{"formula": "monoclinic Fe2OS", "sg": "C2/m, no. 12", "xc": "DFT-PBE", "net moment [μB/atom]": 0.00}